- rhombohedral Lu2YFe3Al3 (#166): DFT (PBEsol) calculated band gap 0.0 eV
- HfRhBi (F-43m): HSE06 hybrid DFT calculated least direct gap 0.81 eV
- rhombohedral Li2CoCrO4 (#166): r2SCAN+U volume 8 Å³ per atom
- monoclinic Li2RhO3 (#12), double counting: following, kelvin: 600: PBEsol+DMFT at 600 K magnetic ions' share of the states at the poorer edge of the gap by DMFT, taken as 0 if there is no gap or a wide band sets it 0.0 %
- Cs2ZnCl2F2 (I4/mmm): r2SCAN+rVV10 formation energy -2.4 eV per atom
- tetragonal LiBaInAs2 (#119): r2SCAN+rVV10 calculated band gap 0.7 eV
- cubic RbPaF6 (#225): HSE06 hybrid DFT calculated least direct gap 7.02 eV
- tetragonal LiBaSF (#129): HSE06 hybrid DFT volume 20 Å³ per atom
- rhombohedral MnFe2TiO6 (#146): r2SCAN+U largest atomic moment 4.10 μB, magnetisation 0.56 T, lead of parallel spins over the best other order -142 meV per magnetic atom
- Co3Ni (P63/mmc), transition: Curie: PBE force theorem Curie-Weiss temperature by the force theorem 1676 K, magnon bandwidth by the force theorem 624 meV, spin-wave stiffness by the force theorem 790 meV Å²
- cubic Hf3Pt (#223): r2SCAN meta-GGA formation energy -0.6 eV per atom
- orthorhombic RbPF6 (#36): r2SCAN meta-GGA density 2.94 g/cm³, energy above competing phases 14 meV/atom, cohesive energy 4.19 eV/atom
- rhombohedral Mg5PdO4 (#166): DFT (PBE) magnetic moment 0.0 μB per atom
- Na2LiPS4 (I-42m): HSE06 hybrid DFT volume 20 Å³ per atom
- orthorhombic LaMgBeH7 (#19): r2SCAN meta-GGA formation energy -0.3 eV per atom
- tetragonal Mn4Te3Se (#121): HSE06 hybrid DFT calculated least direct gap 2.80 eV